First-principles data

aqueous reaction Si(CH3)3(OSi(CH3)2(OSi(CH3)3)) + H2O → Si(OH)(CH3)3 + Si(CH3)3(OSi(OH)(CH3)2), undissociated molecules at 1 mol/L in pure water, no explicit solvent by PBE0-D3(BJ)/SMD//B3LYP-D4 (remark: checked against only a few measurements) -> Gibbs free energy of reaction at 25 °C 6.9 kJ/mol
diamond cubic Si in Fd-3m, B on Si's site next to interstitial Li, charge 0, C3v symmetry, local vibrational mode: the highest of 2, mainly a stretch of Si-B by PBEsol at r²SCAN's lattice -> harmonic mode frequency ω (64-site supercell, Brillouin zone sampled at one point) 635 1/cm
Si<sub>2</sub>H<sub>6</sub>(ads) → SiH<sub>3</sub>SiH<sub>2</sub>(ads) + H(ads) on Mo(110) at a Cl precoverage of 8.9 nm⁻², 1.12 nm² cell by optB88-vdW//rev-vdW-DF2 (remark: the same calculation in rev-vdW-DF2 missed its lab check on clean surfaces' barriers; the layer rearranges into a higher form than its reference, and a lower one may exist; the barrier may be far too high, as the top wasn't joined to the reactant; getting through the layer probably has a higher barrier; no saddle, as the path falls straight to the products) -> maximum energy along the proposed reaction path, relative to the gas-phase reactant 0.44 eV
gaseous GaH(NH2)2⁻, doublet, anion of: diamidohydridogallium by ωB97X-D3(BJ) (remark: the ion is at best metastable) -> E<sub>ZPE</sub> 1.509 eV, lowest vibrational frequency in the harmonic approximation 81 1/cm, highest normal-mode frequency (harmonic) 3603 1/cm
gallium monoarsenide, V<sub>Ga</sub>–V<sub>As</sub> complex, charge +1, spin 1/2, about Cs symmetry, nucleus: As with 3 Ga at 2.41 to 2.44 Å, 3.63 Å from the atom with the most spin, mean of 2 alike by r²SCAN on HSE06 geometries (remark: sensitive to the k-mesh; the isotropic part lacks core polarization; in a test radical the isotropic part was over 25% off the all-electron value) -> A<sub>iso</sub>(⁷⁵As) 130 MHz, axial component T of the As-75 hyperfine tensor (A∥ = a<sub>iso</sub> + 2T) 17.7 MHz
HfNiAl in P-62m, r2SCAN structure by PBEsol + Boltzmann transport with a constant relaxation time (remark: the same calculation in r2SCAN missed its lab check on Hall coefficients for a constant mean free path; so anisotropic that a polycrystal's value can lie far from the mean) -> low-field ordinary Hall constant at 295 K for a field applied along the a direction (positive if hole-like) -0.314 ×10⁻¹⁰ m³/C, ordinary weak-field Hall coefficient at 295 K with the field along the c axis (negative for electron-like carriers) 57.3 ×10⁻¹⁰ m³/C, ordinary Hall effect (OHE) coefficient averaged over orientations at 295 K (weak field, negative for electrons) 18.9 ×10⁻¹⁰ m³/C
Al(111) + 3.6 I/nm² (adsorbed on the bare surface), reaction I(g) → I(surface), 0.83 nm² cell by rev-vdW-DF2//r²SCAN+rVV10 (remark: r2SCAN+rVV10 missed its lab check) -> average ΔE of reaction over the coverage range from zero to the present coverage -2.52 eV
DB_Si (Ge2O back-bond configuration) near the Si<sub>0.75</sub>Ge<sub>0.25</sub>(001)/SiO<sub>2</sub>/HfO<sub>2</sub> interface (Si<sub>0.75</sub>Ge<sub>0.25</sub> at the in-plane lattice constant of Si), 0.4 Å into the Si0.75Ge0.25 from interface 4, the lower (001) face of Si0.75Ge0.25 against SiO2 by HISS (remark: one site in one model; the same calculation in HSE06 failed its lab check on Si and SiC) -> +1/0 trap level above the Si<sub>0.75</sub>Ge<sub>0.25</sub> valence band edge 0.07 eV, 0/-1 trap level above the Si<sub>0.75</sub>Ge<sub>0.25</sub> valence band edge 1.04 eV
gas-phase ion-pair formation e⁻ + MoO2Cl(NEt2) → MoOCl(NEt2)⁺ + O⁻ + e⁻ by B2GP-PLYP-D3(BJ)//ωB97X-D3(BJ) (remark: not checked against measurements; spin-contaminated) -> thermodynamic threshold energy at 0 K 12.80 eV
clean Si(001)-(2×1) surface with one P substituted just below the reaction site, reaction PH3(g) → PH2* + H* (dissociative adsorption) at the two atoms of one dimer (bare Si and bare Si), 2.36 nm² cell by r²SCAN+rVV10 (remark: not checked against measurements; the adsorbed state is at another site) -> adsorption energy before reaction (negative if bound) -1.29 eV
sublimation 1/2 Os2(C5HF6N2)2(CO)6(s) → OsC8F6HN2O3(g) (C5HF6N2 has SMILES FC(F)(F)c1cc(C(F)(F)F)[n-]n1), molecular crystal, space group P-421m, 2 formula units per primitive cell by r²SCAN-D4//rev-vdW-DF2 (remark: the same calculation in rev-vdW-DF2 missed its lab check on differences between like compounds) -> sublimation energy excluding zero-point and thermal contributions 308.7 kJ/mol, Δ<sub>sub</sub>H at 298 K 299.8 kJ/mol
dissociation of adsorbed CH<sub>3</sub>C(CH<sub>3</sub>)OH into adsorbed CH<sub>3</sub>C(CH<sub>2</sub>)OH and H on Ni(111) by RPBE//rev-vdW-DF2 -> forward activation barrier from the adsorbed reactant 0.73 eV
Si<sub>0.5</sub>Ge<sub>0.5</sub>(100)-(2×1) with one Cl on each dimer atom, after exchanging 3.3 Cl per nm² for F, 1.23 nm² cell by r²SCAN+rVV10 (remark: one random arrangement of the alloy) -> mean Bader charge of added F bonded to 1 Si -0.87 e, mean F-Si bond length for added F bonded to 1 Si 1.594 Å
O vacancy in amorphous In–Ga–Zn–O with a cation ratio In:Ga:Zn of 1:1:4, 156-atom sample no. 5 by HISS + transition-state theory with r²SCAN prefactors (remark: a learned potential made the glass; not checked against measurements; the highest saddle's energy is only estimated; corrected for the glass's own relaxation) -> E<sub>a</sub> of defect diffusion in charge state +2, 100–400 °C 1.46 eV, log10 of the pre-exponential factor of the diffusion coefficient in cm²/s, q = +2, from 100 to 400 °C -1.5
polar orthorhombic (Pca21) ZrO<sub>2</sub> with Ga on 6.25% of the cation sites and compensating vacancies on 1.56% of the O sites, (001) film at +2% biaxial strain, one quasi-random Zr30Ga2O63 cell, single domain, axis 1 the long one and 3 along the polarization as counted from fluorite by r²SCAN (remark: not checked against measurements; the polar phase is strongly distorted) -> substrate-clamped piezoelectric constant d<sub>33</sub>,f in the out-of-plane direction -5.19 pm/V
a-In-Ga-Zn-O (In:Ga:Zn = 5:1:6) containing an H_i defect, 162-atom sample no. 4 by r²SCAN + transition-state theory (remark: a learned potential made the glass; not checked against measurements) -> H/D diffusivity ratio, D<sub>H</sub>/D<sub>D</sub>, at 100 °C 2.9, H/D diffusivity ratio, D<sub>H</sub>/D<sub>D</sub>, at 200 °C 2.2, H/D diffusivity ratio, D<sub>H</sub>/D<sub>D</sub>, at 300 °C 1.8, H/D diffusivity ratio, D<sub>H</sub>/D<sub>D</sub>, at 400 °C 1.7
reaction Ir(CH2CHCHCH2)(Cp)* + O* → Ir(Cp)* + CH2CHCHCH2O* on Ir(211) by RPBE//rev-vdW-DF2 (remark: the barrier may be far too high, as the path may not begin at the reactant's lowest pose; only an estimate, as no saddle converged) -> activation energy relative to the separately adsorbed reactants 1.86 eV
amorphous In-Ga-Zn oxide (In:Ga:Zn = 1:4:1), H atom (neighbours Ga at 1.65 Å (which has 3 O), Ga at 1.88 Å (3 O); nearest O at 2.63 and 2.76 Å) at an O vacancy holding one H (charge 0; as H on metal; the missing O was bonded to 2 Ga and 1 Zn; nearest metals Ga at 1.7 Å, Ga at 2.0 Å, Zn at 2.2 Å, Ga at 3.3 Å and Ga at 3.3 Å) by LAK on r²SCAN geometries (remark: not checked against measurements; a learned potential made the glass; it may ionize in a larger cell; this form is never the stable one in HSE06) -> ¹H isotropic hyperfine coupling constant 75 MHz, ¹H hyperfine coupling tensor principal component (smallest in magnitude) 62.0 MHz, ¹H hyperfine interaction along the principal axis of second-strongest coupling 64.0 MHz, strongest principal hyperfine coupling to the hydrogen-1 nucleus 100 MHz
Y-substituted AlN in the layered hexagonal phase, kept flat, with Y at 16.7% cation-site occupancy, clamped to the wurtzite phase's (0001) plane at -2% biaxial strain, one quasi-random Al40Y8N48 cell by HSE06 on r²SCAN+rVV10 geometries (remark: not checked against measurements) -> valence-band edge referenced to that of the wurtzite film, with anion-site alignment 0.82 eV, E<sub>CBM</sub> − E<sub>CBM</sub>(wurtzite film), aligned at the anions -0.09 eV
In–As bond cleavage in InCl<sub>2</sub>(H<sub>2</sub>O)-AsH<sub>2</sub> (a cluster model of InAs) by HBr in aqueous solution, 3 further explicit waters, etchant at 1 mol/L, its parts already together, a path on which the metal first binds the new group by ωB97M-V/SMD//B3LYP-D4 (remark: this method missed its lab check; includes the metal's uptake of water; the metal may hold too few waters) -> Gibbs free energy of the reactant complex relative to the separated reactants at 25 °C 16.5 kJ/mol, G<sub>rel</sub> of the 1st TS (forming In–Br bond, 25 °C, zero at separated reactants) 28.6 kJ/mol, G(first intermediate) − G(separated reactants) at 25 °C (intermediate with the bond intact and a new non-water group on the metal) -12.9 kJ/mol, TS2 free energy referenced to the free reactants (H-transfer step, T = 25 °C) 37.9 kJ/mol, ΔG of the second intermediate vs. separated reactants (bond intact, new ligand other than H2O on the metal, 25 °C) -10.8 kJ/mol, Gibbs free energy of TS3 (In-As bond cleavage) relative to the separated reactants at 25 °C -2.4 kJ/mol
3C-SiC in F-43m, Au on Si's site by DD-RSH-CAM -> shortest Au–C bond length, q = -1 2.11 Å, gold displacement from the lattice site in the -1 charge state 0.06 Å, shortest Au–C bond length, q = -2 2.14 Å, gold displacement from the lattice site in the -2 charge state 0.01 Å
Ca and Sn co-doped wurtzite AlN (12.5% and 12.5% of cation sites, respectively), stress-free, one quasi-random Al36Ca6Sn6N48 cell, single domain by PBEsol (remark: not checked against measurements) -> C<sub>11</sub> 289 GPa, C<sub>12</sub> 123 GPa, C<sub>13</sub> 104 GPa, C<sub>33</sub> 266 GPa, C<sub>44</sub> 83 GPa
single Nb adatom on freestanding graphene with a six-atom vacancy where one complete ring is removed by RPBE on r²SCAN+rVV10 geometries (remark: the same calculation in r2SCAN+rVV10 missed its lab check) -> E<sub>sheet</sub> + E<sub>free</sub> atom − E<sub>sheet</sub>+atom at the most stable site 9.38 eV, energy change from an adatom on the pristine sheet to the most stable site -8.65 eV
CHNH<sub>2</sub>(ads) → CNH<sub>2</sub>(ads) + H(ads) on NiAl(110) with mixed Al/Ni termination by harmonic transition-state theory on r²SCAN+rVV10//rev-vdW-DF2 (remark: the same calculation in rev-vdW-DF2 missed its lab check on barriers) -> log10 of the rate constant of the forward reaction in s⁻¹ at 200 °C 6.4, log10 of the rate constant of the forward reaction in s⁻¹ at 300 °C 7.8, log10 of the rate constant of the forward reaction in s⁻¹ at 400 °C 8.8, log10 of the reverse rate constant in s⁻¹ at 300 °C, per site at unit coverages 5.8
Ru(0001) (clean surface), C atom (in C6H6N; bonded to H and 2 C, and to Ru of the surface; C-C 1.43 to 1.44 Å, C-surface Ru 2.49 Å; one of 2 alike) of the adsorbed product of the step aniline → NHPh* + H* (aniline dissociates at a bond to H), coverage 0.99 per nm² by RPBE ΔSCF on r²SCAN+rVV10 geometries (remark: its lab check passed, but had no case like this; the product may have lower forms) -> C 1s XPS peak position on a Fermi-referenced binding-energy scale calibrated with one measured line 284.51 eV
indium gallium oxide (amorphous, 1 In per 5 Ga), O atom (bonded to 3 Ga at 1.86 to 2.10 Å), defect-free, quenched sample 1 by HSE06 on r²SCAN geometries (remark: such values missed their lab check; a learned potential made the glass; the sign means little, as η is near 1) -> oxygen-17 quadrupolar coupling C_Q 4.08 MHz
Ge(100)(2×1) with two H atoms per dimer (one on each Ge), etch step (*Ge)2GeF2 + HF(g) → (*Ge)GeF3 + *GeH (HF breaking the Ge-Ge back bond; once the site has reacted with 1 HF), 1.28 nm² cell by r²SCAN+rVV10 (remark: not checked against measurements) -> reactant adsorption energy (negative if bound) -0.48 eV, reaction energy from separated reactants to product -0.13 eV
zinc monoselenide, B<sub>i</sub> by r²SCAN with HSE06 band edges (remark: a lower state may be missing; such peaks were too low in GaN) -> emission maximum assuming radiative hole capture by a center of charge 0 0.87 eV
hydroxylated m-HfO<sub>2</sub>(-111) (2.3 terminal OH and 2.3 μ-OH per nm²), gain peak (mostly the umbrella of CH3 bonded to O) in the infrared difference spectrum (after less before, reacting groups only, field normal to the surface, 20 cm-1 line width) of the step O-H* + Hf(OMe)4 → O-Hf(OMe)3* + MeOH, 1.3 nm² cell by r²SCAN+rVV10 (remark: not checked against measurements; the product may have lower forms) -> infrared intensity per cell of a single line as high as the gain peak 2.3 km/mol
gas-phase dissociative ionization e⁻ + GeMe(OH) → GeMe⁺ + OH + 2 e⁻ by B2GP-PLYP-D3(BJ)//ωB97X-D3(BJ) (remark: not checked against measurements) -> thermodynamic threshold energy at 0 K 11.36 eV
the gas-phase ion-pair formation e⁻ + MoCp2H2 → MoCpH2⁺ (rearranged) + Cp⁻ + e⁻ by B2GP-PLYP-D3(BJ)//ωB97X-D3(BJ) (remark: not checked against measurements) -> thermodynamic threshold energy at 0 K 10.20 eV
amorphous InGaZnO4 of low density (5.24 g/cm³), O atom (bonded to 1 In, 1 Ga and 1 Zn; 2.88 Å from the defect) at an O vacancy holding one H (charge -1; as H on metal; the missing O was bonded to 1 In, 1 Ga and 1 Zn; nearest metals Ga at 1.7 Å, Zn at 1.9 Å, Zn at 2.9 Å, In at 3.2 Å and In at 3.6 Å) by HSE06 on r²SCAN geometries (remark: such values missed their lab check; a learned potential made the glass; it may ionize in a larger cell; metals trap two of the electrons, and in HSE06 such forms are almost never as stable as charge +1) -> oxygen-17 quadrupolar coupling C_Q 5.34 MHz